Computed values

## O interstitial near the amorphous HfO2/amorphous InGaZnO4 interface, 3.2 Å into the amorphous HfO2 from interface 2, bonded to 1 Hf + 1 O at charge +2, bonded to 1 Ga + 2 In + 1 Zn at charge -2
HSE results
remark: one site in one model; one charge is only metastable; the defect moves or rebonds away from this site; its depth differs with its charge; this method missed its lab check; includes rebonding
vertical charge transition level above the VBM of amorphous InGaZnO4 (charge -1 → 0): 0.44 eV
Franck-Condon relaxation energy in charge state 0 after the vertical transition from -1: 2.33 eV
ΔQ = (Σ m_i ΔR_i²)^½ between charge states 0 and -1: 7.2 amu^½ Å

## zinc substituting for aluminum near the interface of amorphous Al2O3 on amorphous InGaZnO4, 2.0 Å into the amorphous Al2O3 from interface 2, at a site bonded to 4 O
HSE results
remark: one site in one model; a metastable level; the glass itself may hold the carrier; this method missed its lab check; includes rebonding
vertical charge transition level above the VBM of amorphous InGaZnO4 (charge 0 → -1): 3.04 eV
Franck-Condon relaxation energy in charge state -1 after the vertical transition from 0: 2.09 eV
ΔQ = (Σ m_i ΔR_i²)^½ between charge states 0 and -1: 11.3 amu^½ Å

## gallium substituting for silicon near the interface of amorphous SiO2 on amorphous InGaZnO4, 0.1 Å into the amorphous SiO2 from interface 1, at a site bonded to 4 O
HSE results
remark: one site in one model; this method missed its lab check
vertical charge transition level above the VBM of amorphous InGaZnO4 (charge 0 → -1): 2.79 eV
Franck-Condon relaxation energy in charge state -1 after the vertical transition from 0: 1.73 eV
ΔQ = (Σ m_i ΔR_i²)^½ between charge states 0 and -1: 4.9 amu^½ Å